## CeOS [F-43m]
DFT (PBEsol) results
remark: doubtful
electron effective mass: 3.65 m0